First-principles data

Ta-W-Co-Ni compound TaWCo$_{3}$Ni$_{3}$ (Amm2) by PET-OMat-S (machine-learned potential) -> K$_{0}$ 240 GPa
Ti-Co-Pd compound TiCo$_{3}$Pd$_{5}$ (Imm2) by DFT (PBEsol) -> atomic volume 13.3 Å³/atom
NaGaSe$_{2}$ (sodium gallium selenide) (Ibam) by mTASK -> m$_{h}$* (harmonic average over directions) 0.672 m_0
HfOS (P2$_{1}$3), +1.5% uniaxial strain along [001] by PET-OMat-S (machine-learned potential) -> atomic volume 15.5 Å³/atom
ordered Zr$_{0.5}$Ti$_{0.5}$SnS$_{4}$ (C2/m) by PET-OMAD-S (machine-learned potential) (remark: without LO-TO splitting) -> highest optical phonon frequency at Γ 336 cm-1
HfCl$_{4}$ (hafnium chloride) (P2/c), +2% biaxial strain in the (001) plane by PET-MAD-S 1.6+D3(BJ) (machine-learned potential) -> E$_{strain}$ 1.229 meV atom⁻¹, avg. in-plane stress (+ = tension) 0.329 GPa
K$_{2}$AlH$_{5}$ (potassium aluminum hydride) (P4/mmm) by DFT (r2SCAN) -> effective mass of electrons 0.50 m_0
Ni-Rh-Al compound Ni$_{3}$Rh$_{3}$Al$_{2}$ (Pmmm), on the lattice of Pt3Rh3Al2 by DFT (PBEsol) -> DOS within ~0.2 eV of E$_{F}$ 1.281 states/eV per atom, spin polarization near the Fermi level -5.98 %, highest spin moment of any atom 0.261 μB
U-Cu-Al compound UCu$_{4}$Al$_{8}$ (I4/mmm) by PET-OMat-S (machine-learned potential) -> atomic volume 15.3 Å³/atom
NbAu (P4/mmm) by DFT-LDA -> atomic volume 16.6 Å³/atom
Fe-W compound FeW$_{3}$ (Fm$\bar{3}$m) by DFT (PBEsol) -> DOS within ~0.2 eV of E$_{F}$ 0.597 states/eV per atom, avg. Fermi velocity v$_{F}$ 3.166 10⁵ m/s, spin polarization near the Fermi level 23.61 %, highest spin moment of any atom 1.840 μB
PbHfSe3 (Pm-3m) by SevenNet-0 (machine-learned potential) -> wavenumber of the lowest-lying optical phonon at the Brillouin zone centre (negative if imaginary) -65.23 cm-1